{"formula": "HCOOH(ad) → HCOO(ad) + H(ad) on EtCp/Ru(0001) (EtCp precoverage 1.9 × 10¹⁴ cm⁻²)", "case": "supercell area of 1.59 nm²", "xc": "optB88-vdW//rev-vdW-DF2", "remark": "not checked against measurements", "reaction energy relative to isolated adsorbed species, without coadsorbate interactions [eV]": -1.27}
{"formula": "Mo(110) (clean surface)", "case": "reaction Mo(cht)(CO)3 → Mo(cht)(CO)2* + CO* (Mo(cht)(CO)3 = tricarbonyl(cycloheptatriene)molybdenum) at a full inhibitor layer of pyridine (bound by pyridine → C5H4N* + ½ H2; 4.6 per nm²), surface cell area 1.54 nm²", "xc": "r2SCAN+rVV10", "remark": "not checked against measurements; a spectator ligand has slipped on or left its metal; the inhibitors move aside, over an unknown barrier", "reaction energy with the products still adsorbed, referenced to the separated reactants [eV]": -1.03}